First-principles data

Within SevenNet-0 (machine-learned potential), delafossite AgAlO2 (space group R-3m) is found to have a G_Hill of 51.25 GPa, a VRH Young's modulus of 137.8 GPa, an elastic modulus C11 of 263.6 GPa, an elastic modulus C12 of 83.08 GPa, an elastic modulus C13 of 63.25 GPa and an elastic modulus C33 of 400.0 GPa. NbPtIn (space group #189) was studied in MACE-MPA-0 (machine-learned potential), where its G_Hill equals 42.32 GPa, its VRH Young's modulus equals 116.1 GPa, its elastic modulus C11 equals 269.8 GPa, its elastic modulus C12 equals 157.2 GPa, its elastic modulus C13 equals 142.8 GPa and its elastic modulus C33 equals 131.3 GPa. GaAl3P3Bi (space group R3m) was studied in LDA, where its G_Hill equals 42.10 GPa, its VRH Young's modulus equals 106.3 GPa, its elastic modulus C11 equals 138.8 GPa, its elastic modulus C12 equals 46.26 GPa and its elastic modulus C13 equals 39.53 GPa. Li₂MoSe₄ (space group #227) was studied in PET-OMAD-S (machine-learned potential), where its G_Hill equals 15.14 GPa, its VRH Young's modulus equals 39.86 GPa, its elastic modulus C11 equals 62.57 GPa, its elastic modulus C12 equals 23.02 GPa, its elastic modulus C44 equals 12.65 GPa and its Poisson's ratio (Hill) equals 0.317. TaAlRu (space group #51) was studied in PET-OMAD-S (machine-learned potential), where its G_Hill equals 84.26 GPa, its VRH Young's modulus equals 220.4 GPa, its Poisson's ratio (Hill) equals 0.308, its polycrystalline longitudinal sound velocity equals 5.208 km/s, its polycrystalline shear wave velocity equals 2.744 km/s and its Debye temperature from elastic constants equals 368.1 K. HfZrSn₂As₂ (space group #119) was studied in SevenNet-l3i5 (machine-learned potential), where its G_Hill equals 28.76 GPa, its VRH Young's modulus equals 79.42 GPa, its ω_max(Γ) of the simulation cell equals 206.6 cm⁻¹, its total-energy difference E − E(ordered P4mm) equals -1.020 meV/atom, its Poisson's ratio (Hill) equals 0.381 and its polycrystalline longitudinal sound velocity equals 4.159 km/s. Ag₃Ni (space group #123) was studied in EAM (force field), where its G_Hill equals 36.08 GPa, its VRH Young's modulus equals 97.64 GPa, its elastic modulus C11 equals 174.3 GPa, its elastic modulus C12 equals 65.05 GPa, its elastic modulus C13 equals 97.55 GPa and its elastic modulus C33 equals 130.0 GPa. Cu₂ZnGaTe₄ (space group #39) was studied in MACE-MPA-0 (machine-learned potential), where its G_Hill equals 17.88 GPa, its VRH Young's modulus equals 47.41 GPa, its ω_max(Γ) of the simulation cell equals 194.3 cm⁻¹, its total-energy difference E − E(ordered I4̄2m) equals 11.35 meV/atom, its Poisson's ratio (Hill) equals 0.325 and its polycrystalline longitudinal sound velocity equals 3.487 km/s.